Relaxed structures from a DFT study of an adlayer of CH3CH(CH2)CH3 on Al/Cu-terminated η2-CuAl(001) (axes b < c < a)

They can include metastable forms and reference structures, such as a clean host or a free molecule. Learned potentials proposed many of the starting structures, and made any amorphous part.

A slab (Al60C16Cu55H36), relaxed in rev-vdW-DF2 with the first 80 atoms held:
167
Lattice="11.861 0 0 -5.7262 10.3872 0 0 0 30" pbc="T T F"
Al 3.222 1.439 6
Cu 5.719 1.651 6.026
Al -0.295 3.516 6
Cu 2.202 3.728 6.026
Al 8.048 5.594 6
Cu -1.315 5.806 6.026
Al 4.531 7.671 6
Cu 7.028 7.883 6.026
Al 1.013 9.749 6
Cu 3.511 9.961 6.026
Al 8.217 1.863 6.053
Al 4.699 3.94 6.053
Al 1.182 6.018 6.053
Al -2.335 8.095 6.053
Al 6.008 10.173 6.053
Cu 1.074 1.818 7.314
Cu 9.417 3.895 7.314
Cu 5.9 5.973 7.314
Cu 2.382 8.05 7.314
Cu -1.135 10.128 7.314
Cu 10.333 1.429 7.399
Cu 6.815 3.507 7.399
Cu 3.298 5.584 7.399
Cu -0.219 7.662 7.399
Cu -3.737 9.739 7.399
Al 5.745 1.694 8.638
Al 2.228 3.772 8.638
Al -1.29 5.849 8.638
Al 7.054 7.926 8.638
Al 3.536 10.004 8.638
Al 2.954 0.985 8.86
Al -0.563 3.063 8.86
Al 7.78 5.14 8.86
Al 4.263 7.217 8.86
Al 0.745 9.295 8.86
Al 0.163 0.276 9.083
Al 8.507 2.353 9.083
Al 4.989 4.431 9.083
Al 1.472 6.508 9.083
Al -2.046 8.586 9.083
Cu 7.436 0.541 10.321
Cu 3.919 2.618 10.321
Cu 0.401 4.696 10.321
Cu -3.116 6.773 10.321
Cu 5.227 8.851 10.321
Cu 4.834 0.152 10.406
Cu 1.317 2.229 10.406
Cu -2.201 4.307 10.406
Cu 6.143 6.384 10.406
Cu 2.625 8.462 10.406
Al 9.552 0.107 11.668
Cu 0.189 0.319 11.694
Al 2.686 0.531 11.72
Al 6.035 2.185 11.668
Cu 8.532 2.397 11.694
Al -0.832 2.608 11.72
Al 2.517 4.262 11.668
Cu 5.015 4.474 11.694
Al 7.512 4.686 11.72
Al -1 6.34 11.668
Cu 1.497 6.551 11.694
Al 3.995 6.763 11.72
Al -4.518 8.417 11.668
Cu -2.02 8.629 11.694
Al 0.477 8.841 11.72
Cu 7.404 0.486 12.982
Cu 3.886 2.564 12.982
Cu 0.369 4.641 12.982
Cu -3.148 6.718 12.982
Cu 5.195 8.796 12.982
Cu 4.802 0.097 13.067
Cu 1.284 2.175 13.067
Cu -2.233 4.252 13.067
Cu 6.111 6.33 13.067
Cu 2.593 8.407 13.067
Al 0.214 0.362 14.305
Al 8.557 2.44 14.305
Al 5.04 4.517 14.305
Al 1.523 6.595 14.305
Al -1.995 8.672 14.305
Al -1.24 5.931 14.519
Al 5.747 1.707 14.641
Al 2.251 3.779 14.63
Al 7.053 7.944 14.627
Al 3.54 10.019 14.631
Al 2.97 1.01 14.686
Al -0.57 3.125 14.715
Al 7.834 5.159 14.708
Al 4.276 7.24 14.685
Al 0.756 9.318 14.689
Cu 10.264 1.31 16.033
Cu 6.738 3.395 16.043
Cu 3.229 5.466 16.035
Cu -3.796 9.619 16.024
Cu -0.293 7.538 16.059
Cu 7.703 1.012 16.187
Cu 4.208 3.104 16.217
Cu 0.7 5.141 16.168
Cu -2.862 7.249 16.153
Cu 5.509 9.326 16.175
Al 0.657 1.085 17.049
Al 8.929 3.081 17.107
Al 5.461 5.25 17.078
Al 1.962 7.332 17.054
Al -1.579 9.381 17.119
Cu 3.092 1.186 17.154
Cu -0.466 3.249 17.189
Cu 7.897 5.34 17.178
Cu 4.389 7.43 17.152
Cu 0.855 9.505 17.151
Al -1.491 5.501 17.275
Al 5.622 1.506 17.712
Al 2.109 3.521 17.67
Al 6.905 7.702 17.662
Al 3.405 9.795 17.655
H -2.373 8.348 19.06
H 5.256 4.394 19.355
H 7.558 3.245 19.453
H 2.257 5.26 19.514
C -4.499 8.361 19.51
H -4.824 9.418 19.512
H 10.599 0.221 19.55
C 2.132 4.161 19.574
C 3.829 10.24 19.561
C 5.959 1.793 19.677
H -0.018 3.926 19.739
H 8.937 0.708 19.891
H -3.04 6.066 19.886
H 1.668 8.527 19.913
H 6.479 0.861 19.969
H 1.046 1.66 20.019
C -3.039 8.252 19.963
H 3.029 3.778 20.092
H 4.166 8.174 20.098
H 4.972 1.754 20.178
C 6.745 3.012 20.18
H 6.707 7.841 20.235
C 5.85 4.245 20.278
C 0.878 3.81 20.391
H -2.766 10.363 20.441
H 6.422 5.165 20.47
C -2.738 6.881 20.566
C 3.697 9.073 20.554
H -1.666 6.76 20.791
C 2.231 8.734 20.84
C 0.915 2.356 20.865
C -2.628 9.378 20.915
H 5.113 4.119 21.09
H 0.615 5.805 21.239
H -1.57 9.288 21.213
H 1.731 9.578 21.345
H -0.01 2.075 21.391
H 8.125 1.922 21.486
C 7.418 2.764 21.536
H -3.299 6.752 21.508
H 2.145 7.851 21.494
H 1.763 2.198 21.553
C 0.693 4.761 21.578
H 5.501 9.575 21.685
H -3.247 9.355 21.828
H 7.974 3.654 21.875
C 4.436 9.364 21.866
H -0.217 4.518 22.152
H 6.662 2.523 22.301
H 1.555 4.695 22.262
H 3.998 10.244 22.365
H 4.368 8.512 22.563

A slab (Al60C16Cu55H36), relaxed in rev-vdW-DF2 with the first 80 atoms held:
167
Lattice="11.861 0 0 -5.7262 10.3872 0 0 0 30" pbc="T T F"
Al 3.222 1.439 6
Cu 5.719 1.651 6.026
Al -0.295 3.516 6
Cu 2.202 3.728 6.026
Al 8.048 5.594 6
Cu -1.315 5.806 6.026
Al 4.531 7.671 6
Cu 7.028 7.883 6.026
Al 1.013 9.749 6
Cu 3.511 9.961 6.026
Al 8.217 1.863 6.053
Al 4.699 3.94 6.053
Al 1.182 6.018 6.053
Al -2.335 8.095 6.053
Al 6.008 10.173 6.053
Cu 1.074 1.818 7.314
Cu 9.417 3.895 7.314
Cu 5.9 5.973 7.314
Cu 2.382 8.05 7.314
Cu -1.135 10.128 7.314
Cu 10.333 1.429 7.399
Cu 6.815 3.507 7.399
Cu 3.298 5.584 7.399
Cu -0.219 7.662 7.399
Cu -3.737 9.739 7.399
Al 5.745 1.694 8.638
Al 2.228 3.772 8.638
Al -1.29 5.849 8.638
Al 7.054 7.926 8.638
Al 3.536 10.004 8.638
Al 2.954 0.985 8.86
Al -0.563 3.063 8.86
Al 7.78 5.14 8.86
Al 4.263 7.217 8.86
Al 0.745 9.295 8.86
Al 0.163 0.276 9.083
Al 8.507 2.353 9.083
Al 4.989 4.431 9.083
Al 1.472 6.508 9.083
Al -2.046 8.586 9.083
Cu 7.436 0.541 10.321
Cu 3.919 2.618 10.321
Cu 0.401 4.696 10.321
Cu -3.116 6.773 10.321
Cu 5.227 8.851 10.321
Cu 4.834 0.152 10.406
Cu 1.317 2.229 10.406
Cu -2.201 4.307 10.406
Cu 6.143 6.384 10.406
Cu 2.625 8.462 10.406
Al 9.552 0.107 11.668
Cu 0.189 0.319 11.694
Al 2.686 0.531 11.72
Al 6.035 2.185 11.668
Cu 8.532 2.397 11.694
Al -0.832 2.608 11.72
Al 2.517 4.262 11.668
Cu 5.015 4.474 11.694
Al 7.512 4.686 11.72
Al -1 6.34 11.668
Cu 1.497 6.551 11.694
Al 3.995 6.763 11.72
Al -4.518 8.417 11.668
Cu -2.02 8.629 11.694
Al 0.477 8.841 11.72
Cu 7.404 0.486 12.982
Cu 3.886 2.564 12.982
Cu 0.369 4.641 12.982
Cu -3.148 6.718 12.982
Cu 5.195 8.796 12.982
Cu 4.802 0.097 13.067
Cu 1.284 2.175 13.067
Cu -2.233 4.252 13.067
Cu 6.111 6.33 13.067
Cu 2.593 8.407 13.067
Al 0.214 0.362 14.305
Al 8.557 2.44 14.305
Al 5.04 4.517 14.305
Al 1.523 6.595 14.305
Al -1.995 8.672 14.305
Al 2.278 3.852 14.523
Al 5.768 1.704 14.63
Al -1.288 5.866 14.624
Al 7.056 7.941 14.631
Al 3.535 10.017 14.642
Al 2.948 1.046 14.71
Al -0.508 3.082 14.709
Al 7.792 5.164 14.688
Al 4.274 7.241 14.691
Al 0.76 9.32 14.684
Cu 10.253 1.319 16.041
Cu 6.743 3.392 16.04
Cu -0.276 7.538 16.021
Cu -3.804 9.618 16.026
Cu 3.227 5.462 16.06
Cu 7.72 1.032 16.221
Cu 4.218 3.067 16.179
Cu 0.658 5.173 16.156
Cu -2.836 7.244 16.168
Cu 5.493 9.321 16.183
Al -1.549 9.382 17.044
Al 0.585 1.005 17.097
Al 8.981 3.18 17.072
Al 5.474 5.248 17.076
Al 1.944 7.308 17.117
Cu 0.884 9.496 17.15
Cu 3.054 1.163 17.182
Cu -0.444 3.263 17.18
Cu 7.901 5.356 17.157
Cu 4.379 7.427 17.154
Al 2.028 3.425 17.281
Al 5.604 1.44 17.675
Al -1.439 5.624 17.66
Al 6.927 7.723 17.657
Al 3.414 9.82 17.707
H 1.116 6.39 19.061
H 8.78 2.319 19.325
H 11.078 1.188 19.445
C -1.008 6.294 19.51
H -1.391 7.331 19.515
C -4.477 8.231 19.541
H -3.419 8.56 19.502
H 3.173 0.847 19.568
C 5.766 1.98 19.604
H 6.496 2.81 19.625
C 3.763 10.112 19.669
H 3.99 3.194 19.798
H 6.804 9.126 19.836
H 0.581 4.088 19.921
C 0.455 6.271 19.966
H 5.176 6.596 19.996
H 4.295 9.186 19.954
H 6.251 1.131 20.128
C 10.264 0.951 20.171
H -1.635 5.738 20.233
H 7.659 6.185 20.181
H 2.78 10.061 20.177
C 9.357 2.176 20.26
C 4.505 2.394 20.375
H 0.588 8.402 20.407
C 3.523 1.234 20.544
H 9.92 3.101 20.461
C 0.835 4.928 20.59
C 7.223 7.122 20.592
H 1.913 4.875 20.815
C 5.749 6.853 20.904
C 0.798 7.437 20.897
H 4.002 0.392 21.074
H 2.63 1.535 21.116
H 8.606 2.041 21.056
H 1.862 7.426 21.186
H 5.279 7.746 21.348
C 10.935 0.713 21.53
H 0.282 4.781 21.534
H 5.928 10.27 21.483
H 5.584 3.805 21.647
H 5.634 6.026 21.622
C 4.869 2.975 21.747
H -2.808 7.619 21.682
H 0.19 7.385 21.815
H -0.384 1.612 21.869
C -3.878 7.457 21.882
H 10.179 0.464 22.292
H 3.978 3.348 22.279
H -4.279 8.379 22.335
H 5.34 2.201 22.376
H 7.891 6.648 22.625

A slab (Al60C16Cu55H36), relaxed in rev-vdW-DF2 with the first 80 atoms held:
167
Lattice="11.861 0 0 -5.7262 10.3872 0 0 0 30" pbc="T T F"
Al 3.222 1.439 6
Cu 5.719 1.651 6.026
Al -0.295 3.516 6
Cu 2.202 3.728 6.026
Al 8.048 5.594 6
Cu -1.315 5.806 6.026
Al 4.531 7.671 6
Cu 7.028 7.883 6.026
Al 1.013 9.749 6
Cu 3.511 9.961 6.026
Al 8.217 1.863 6.053
Al 4.699 3.94 6.053
Al 1.182 6.018 6.053
Al -2.335 8.095 6.053
Al 6.008 10.173 6.053
Cu 1.074 1.818 7.314
Cu 9.417 3.895 7.314
Cu 5.9 5.973 7.314
Cu 2.382 8.05 7.314
Cu -1.135 10.128 7.314
Cu 10.333 1.429 7.399
Cu 6.815 3.507 7.399
Cu 3.298 5.584 7.399
Cu -0.219 7.662 7.399
Cu -3.737 9.739 7.399
Al 5.745 1.694 8.638
Al 2.228 3.772 8.638
Al -1.29 5.849 8.638
Al 7.054 7.926 8.638
Al 3.536 10.004 8.638
Al 2.954 0.985 8.86
Al -0.563 3.063 8.86
Al 7.78 5.14 8.86
Al 4.263 7.217 8.86
Al 0.745 9.295 8.86
Al 0.163 0.276 9.083
Al 8.507 2.353 9.083
Al 4.989 4.431 9.083
Al 1.472 6.508 9.083
Al -2.046 8.586 9.083
Cu 7.436 0.541 10.321
Cu 3.919 2.618 10.321
Cu 0.401 4.696 10.321
Cu -3.116 6.773 10.321
Cu 5.227 8.851 10.321
Cu 4.834 0.152 10.406
Cu 1.317 2.229 10.406
Cu -2.201 4.307 10.406
Cu 6.143 6.384 10.406
Cu 2.625 8.462 10.406
Al 9.552 0.107 11.668
Cu 0.189 0.319 11.694
Al 2.686 0.531 11.72
Al 6.035 2.185 11.668
Cu 8.532 2.397 11.694
Al -0.832 2.608 11.72
Al 2.517 4.262 11.668
Cu 5.015 4.474 11.694
Al 7.512 4.686 11.72
Al -1 6.34 11.668
Cu 1.497 6.551 11.694
Al 3.995 6.763 11.72
Al -4.518 8.417 11.668
Cu -2.02 8.629 11.694
Al 0.477 8.841 11.72
Cu 7.404 0.486 12.982
Cu 3.886 2.564 12.982
Cu 0.369 4.641 12.982
Cu -3.148 6.718 12.982
Cu 5.195 8.796 12.982
Cu 4.802 0.097 13.067
Cu 1.284 2.175 13.067
Cu -2.233 4.252 13.067
Cu 6.111 6.33 13.067
Cu 2.593 8.407 13.067
Al 0.214 0.362 14.305
Al 8.557 2.44 14.305
Al 5.04 4.517 14.305
Al 1.523 6.595 14.305
Al -1.995 8.672 14.305
Al -1.242 5.933 14.521
Al 5.757 1.704 14.631
Al 2.242 3.779 14.624
Al 7.053 7.952 14.625
Al 3.544 10.012 14.638
Al 2.969 1.009 14.69
Al -0.57 3.116 14.707
Al 7.834 5.164 14.714
Al 4.274 7.239 14.676
Al 0.759 9.319 14.695
Cu 10.273 1.305 16.042
Cu 6.738 3.389 16.037
Cu 3.221 5.47 16.021
Cu -3.804 9.622 16.033
Cu -0.29 7.541 16.06
Cu 7.718 1.005 16.191
Cu 4.192 3.085 16.173
Cu 0.699 5.15 16.155
Cu -2.867 7.253 16.176
Cu 5.511 9.333 16.201
Al 0.637 1.062 17.11
Al 8.951 3.093 17.07
Al 5.446 5.237 17.065
Al 1.946 7.308 17.112
Cu 4.376 7.428 17.13
Al -1.566 9.405 17.074
Cu 3.068 1.193 17.161
Cu -0.433 3.256 17.174
Cu 7.887 5.322 17.19
Cu 0.875 9.498 17.166
Al -1.492 5.505 17.272
Al 5.624 1.483 17.664
Al 2.101 3.536 17.666
Al 6.897 7.688 17.651
Al 3.419 9.815 17.703
H 1.678 6.19 19.046
H 9.078 2.338 19.398
H 11.24 0.975 19.476
C 2.459 4.22 19.526
C 5.776 2.059 19.577
H 5.416 3.106 19.597
H 3.561 4.296 19.578
H 7.897 5.454 19.633
C 7.231 8.17 19.569
H -4.481 9.267 19.576
H -2.563 7.541 19.705
C 3.803 10.038 19.667
H 6.836 2.097 19.883
H -0.215 4.77 19.872
H 4.264 9.065 19.92
H 0.119 9.696 19.891
C 1.823 5.544 19.96
H 3.975 0.996 20.145
H 6.28 7.984 20.107
C 10.409 0.791 20.198
H 2.178 3.418 20.235
H 2.827 10.049 20.188
C 9.619 2.09 20.333
C -3.486 7.483 20.325
H 3.699 6.553 20.425
C 4.978 1.206 20.577
H -1.596 2.945 20.582
C 0.43 5.346 20.556
C 8.071 6.005 20.578
H -0.062 6.31 20.765
C -0.052 10.254 20.83
C 2.725 6.348 20.899
H 8.852 1.993 21.119
H -2.965 5.502 21.107
H 7.156 5.899 21.187
H 2.269 7.314 21.172
H 6.66 0.036 21.295
C 11.055 0.449 21.547
H 0.499 4.783 21.502
H -2.978 9.26 21.493
H -0.636 9.612 21.505
H 5.949 9.932 21.475
H 4.228 2.897 21.744
C -3.197 8.193 21.653
H 2.913 5.781 21.826
H -0.168 1.275 21.905
C 4.761 1.947 21.902
H -2.34 7.739 22.177
H 10.277 0.267 22.306
H -4.072 8.127 22.32
H 5.731 2.18 22.372
H 4.177 1.339 22.613

A slab (Al60C16Cu55H36), relaxed in rev-vdW-DF2 with the first 80 atoms held:
167
Lattice="11.861 0 0 -5.7262 10.3872 0 0 0 30" pbc="T T F"
Al 3.222 1.439 6
Cu 5.719 1.651 6.026
Al -0.295 3.516 6
Cu 2.202 3.728 6.026
Al 8.048 5.594 6
Cu -1.315 5.806 6.026
Al 4.531 7.671 6
Cu 7.028 7.883 6.026
Al 1.013 9.749 6
Cu 3.511 9.961 6.026
Al 8.217 1.863 6.053
Al 4.699 3.94 6.053
Al 1.182 6.018 6.053
Al -2.335 8.095 6.053
Al 6.008 10.173 6.053
Cu 1.074 1.818 7.314
Cu 9.417 3.895 7.314
Cu 5.9 5.973 7.314
Cu 2.382 8.05 7.314
Cu -1.135 10.128 7.314
Cu 10.333 1.429 7.399
Cu 6.815 3.507 7.399
Cu 3.298 5.584 7.399
Cu -0.219 7.662 7.399
Cu -3.737 9.739 7.399
Al 5.745 1.694 8.638
Al 2.228 3.772 8.638
Al -1.29 5.849 8.638
Al 7.054 7.926 8.638
Al 3.536 10.004 8.638
Al 2.954 0.985 8.86
Al -0.563 3.063 8.86
Al 7.78 5.14 8.86
Al 4.263 7.217 8.86
Al 0.745 9.295 8.86
Al 0.163 0.276 9.083
Al 8.507 2.353 9.083
Al 4.989 4.431 9.083
Al 1.472 6.508 9.083
Al -2.046 8.586 9.083
Cu 7.436 0.541 10.321
Cu 3.919 2.618 10.321
Cu 0.401 4.696 10.321
Cu -3.116 6.773 10.321
Cu 5.227 8.851 10.321
Cu 4.834 0.152 10.406
Cu 1.317 2.229 10.406
Cu -2.201 4.307 10.406
Cu 6.143 6.384 10.406
Cu 2.625 8.462 10.406
Al 9.552 0.107 11.668
Cu 0.189 0.319 11.694
Al 2.686 0.531 11.72
Al 6.035 2.185 11.668
Cu 8.532 2.397 11.694
Al -0.832 2.608 11.72
Al 2.517 4.262 11.668
Cu 5.015 4.474 11.694
Al 7.512 4.686 11.72
Al -1 6.34 11.668
Cu 1.497 6.551 11.694
Al 3.995 6.763 11.72
Al -4.518 8.417 11.668
Cu -2.02 8.629 11.694
Al 0.477 8.841 11.72
Cu 7.404 0.486 12.982
Cu 3.886 2.564 12.982
Cu 0.369 4.641 12.982
Cu -3.148 6.718 12.982
Cu 5.195 8.796 12.982
Cu 4.802 0.097 13.067
Cu 1.284 2.175 13.067
Cu -2.233 4.252 13.067
Cu 6.111 6.33 13.067
Cu 2.593 8.407 13.067
Al 0.214 0.362 14.305
Al 8.557 2.44 14.305
Al 5.04 4.517 14.305
Al 1.523 6.595 14.305
Al -1.995 8.672 14.305
Al 2.277 3.853 14.519
Al 5.768 1.702 14.629
Al -1.29 5.867 14.626
Al 7.057 7.942 14.631
Al 3.539 10.016 14.641
Al 2.947 1.047 14.716
Al -0.509 3.081 14.708
Al 7.793 5.163 14.685
Al 4.274 7.241 14.689
Al 0.761 9.32 14.686
Cu 10.255 1.317 16.044
Cu 6.747 3.388 16.036
Cu -0.279 7.541 16.024
Cu -3.806 9.619 16.033
Cu 3.225 5.46 16.059
Cu 7.726 1.025 16.217
Cu 4.218 3.063 16.168
Cu 0.655 5.17 16.152
Cu -2.835 7.248 16.175
Cu 5.494 9.321 16.187
Al -1.552 9.394 17.049
Al 0.585 1.002 17.107
Al 8.978 3.171 17.08
Al 5.48 5.253 17.055
Al 1.938 7.302 17.119
Cu 3.051 1.171 17.189
Cu -0.447 3.261 17.178
Cu 7.907 5.351 17.153
Cu 4.373 7.426 17.15
Cu 0.883 9.494 17.154
Al 2.026 3.423 17.275
Al 5.627 1.443 17.669
Al -1.438 5.625 17.662
Al 6.922 7.717 17.655
Al 3.413 9.813 17.711
H 1.146 6.261 19.063
H 8.775 2.308 19.355
H 11.076 1.157 19.462
H 5.758 3.177 19.519
C -0.981 6.281 19.51
H -1.301 7.34 19.512
C 5.644 2.076 19.575
C 7.346 8.157 19.563
H -3.47 8.524 19.553
H 3.495 1.817 19.734
C 3.749 10.094 19.677
H 0.468 3.979 19.883
H 5.187 6.441 19.907
H 6.728 9.011 19.896
C 0.479 6.165 19.965
H 4.269 9.161 19.966
H -1.143 9.95 20.014
H 6.543 1.7 20.093
H 7.686 6.089 20.093
C 10.26 0.924 20.186
H -1.639 5.764 20.234
H 2.761 10.052 20.178
C 9.365 2.158 20.281
C 4.391 1.71 20.388
H 0.759 8.274 20.448
H 9.938 3.077 20.475
C 0.773 4.791 20.566
C 7.214 6.986 20.551
H 1.844 4.666 20.791
C 5.749 6.644 20.836
C 4.443 0.256 20.86
C 0.893 7.288 20.92
H 8.626 2.032 21.091
H 4.107 3.702 21.238
H 1.95 7.193 21.218
H 5.248 7.486 21.344
H -2.208 10.352 21.383
C 10.927 0.672 21.544
H 0.21 4.664 21.506
H 5.663 5.759 21.485
H 5.907 10.217 21.495
H 5.291 0.106 21.55
C 4.192 2.657 21.576
H -2.844 7.486 21.685
H 0.274 7.264 21.832
H -0.379 1.561 21.887
C -3.909 7.274 21.865
H 3.282 2.405 22.145
H 10.166 0.43 22.305
H 5.052 2.598 22.264
H -4.347 8.153 22.366
H 7.884 6.42 22.56

A slab (Al60C20Cu55H45), relaxed in rev-vdW-DF2 with the first 80 atoms held:
180
Lattice="11.861 0 0 -5.7262 10.3872 0 0 0 30" pbc="T T F"
Al 3.222 1.439 6
Cu 5.719 1.651 6.026
Al -0.295 3.516 6
Cu 2.202 3.728 6.026
Al 8.048 5.594 6
Cu -1.315 5.806 6.026
Al 4.531 7.671 6
Cu 7.028 7.883 6.026
Al 1.013 9.749 6
Cu 3.511 9.961 6.026
Al 8.217 1.863 6.053
Al 4.699 3.94 6.053
Al 1.182 6.018 6.053
Al -2.335 8.095 6.053
Al 6.008 10.173 6.053
Cu 1.074 1.818 7.314
Cu 9.417 3.895 7.314
Cu 5.9 5.973 7.314
Cu 2.382 8.05 7.314
Cu -1.135 10.128 7.314
Cu 10.333 1.429 7.399
Cu 6.815 3.507 7.399
Cu 3.298 5.584 7.399
Cu -0.219 7.662 7.399
Cu -3.737 9.739 7.399
Al 5.745 1.694 8.638
Al 2.228 3.772 8.638
Al -1.29 5.849 8.638
Al 7.054 7.926 8.638
Al 3.536 10.004 8.638
Al 2.954 0.985 8.86
Al -0.563 3.063 8.86
Al 7.78 5.14 8.86
Al 4.263 7.217 8.86
Al 0.745 9.295 8.86
Al 0.163 0.276 9.083
Al 8.507 2.353 9.083
Al 4.989 4.431 9.083
Al 1.472 6.508 9.083
Al -2.046 8.586 9.083
Cu 7.436 0.541 10.321
Cu 3.919 2.618 10.321
Cu 0.401 4.696 10.321
Cu -3.116 6.773 10.321
Cu 5.227 8.851 10.321
Cu 4.834 0.152 10.406
Cu 1.317 2.229 10.406
Cu -2.201 4.307 10.406
Cu 6.143 6.384 10.406
Cu 2.625 8.462 10.406
Al 9.552 0.107 11.668
Cu 0.189 0.319 11.694
Al 2.686 0.531 11.72
Al 6.035 2.185 11.668
Cu 8.532 2.397 11.694
Al -0.832 2.608 11.72
Al 2.517 4.262 11.668
Cu 5.015 4.474 11.694
Al 7.512 4.686 11.72
Al -1 6.34 11.668
Cu 1.497 6.551 11.694
Al 3.995 6.763 11.72
Al -4.518 8.417 11.668
Cu -2.02 8.629 11.694
Al 0.477 8.841 11.72
Cu 7.404 0.486 12.982
Cu 3.886 2.564 12.982
Cu 0.369 4.641 12.982
Cu -3.148 6.718 12.982
Cu 5.195 8.796 12.982
Cu 4.802 0.097 13.067
Cu 1.284 2.175 13.067
Cu -2.233 4.252 13.067
Cu 6.111 6.33 13.067
Cu 2.593 8.407 13.067
Al 0.214 0.362 14.305
Al 8.557 2.44 14.305
Al 5.04 4.517 14.305
Al 1.523 6.595 14.305
Al -1.995 8.672 14.305
Al 5.746 1.713 14.637
Al 2.241 3.779 14.643
Al -1.284 5.866 14.633
Al 7.06 7.944 14.637
Al 3.548 10.012 14.638
Al 2.972 1.016 14.695
Al -0.547 3.086 14.676
Al 7.793 5.164 14.682
Al 4.278 7.243 14.681
Al 0.758 9.321 14.677
Cu 10.267 1.317 16.022
Cu 6.747 3.391 16.032
Cu 3.233 5.474 16.025
Cu -0.285 7.55 16.026
Cu -3.805 9.632 16.035
Cu 7.722 1.015 16.169
Cu 4.209 3.111 16.224
Cu 0.682 5.174 16.168
Cu -2.839 7.256 16.172
Cu 5.514 9.335 16.188
Al -1.557 9.421 17.039
Al 0.644 1.104 17.066
Al 8.982 3.171 17.059
Cu -0.452 3.284 17.133
Al 5.474 5.253 17.06
Cu 7.908 5.354 17.144
Al 1.956 7.319 17.066
Cu 4.391 7.435 17.146
Cu 0.886 9.498 17.14
Cu 3.08 1.211 17.176
Al 5.639 1.473 17.672
Al 2.107 3.561 17.69
Al -1.422 5.649 17.669
Al 6.921 7.713 17.685
Al 3.408 9.8 17.684
H 2.62 5.342 19.429
C 9.689 0.032 19.515
H 9.752 1.136 19.458
C 2.104 4.365 19.529
C -1.064 6.341 19.522
H -1.289 7.424 19.467
H -4.32 9.343 19.543
C 6.078 1.919 19.576
C -4.444 8.242 19.558
H 5.014 10.077 19.609
H 7.152 1.707 19.739
H 5.978 3.02 19.659
H 1.04 4.603 19.7
H 0.029 6.289 19.689
H -3.425 7.837 19.708
H -0.485 9.66 19.709
H 9.781 3.721 19.92
H 5.516 6.098 19.912
H 2.132 8.253 20.009
H 1.998 1.623 20.092
H 4.16 1.507 20.402
H 3.712 3.407 20.573
H -2.878 5.984 20.604
H 5.587 8.428 20.644
H 7.941 0.195 20.725
C 5.202 1.259 20.655
C -1.808 5.743 20.727
C 6.522 7.856 20.747
C -0.466 10.116 20.714
C 2.644 3.617 20.751
C -1.703 4.22 20.829
H 7.013 5.713 20.792
C 6.131 6.374 20.787
H 3.693 7.894 20.777
C 2.803 8.539 20.837
C 3.165 10.027 20.769
C 1.911 2.288 20.97
H -0.659 3.902 20.971
H 0.837 2.459 21.144
H 0.44 9.751 21.218
H -1.333 9.725 21.272
H 9.573 3.841 21.683
H 5.54 6.147 21.689
H 2.307 1.746 21.843
H 2.282 8.299 21.779
H 3.075 5.444 21.875
C 9.609 0.098 22.045
H 9.821 1.179 22.008
C 5.503 1.84 22.043
C 2.556 4.483 22.015
C -1.326 6.391 22.031
H -1.435 7.485 21.998
H 5.392 2.935 22.056
C 7.164 8.28 22.075
H -4.438 9.351 22.062
H -0.258 6.171 22.194
H 4.843 9.962 22.172
H 6.541 1.607 22.335
H 1.505 4.702 22.262
H -3.771 7.713 22.259
H 4.835 1.418 22.812
H 3.006 3.972 22.882
H -1.886 6.015 22.902
H 6.485 8.102 22.924
H 3.271 10.289 22.941
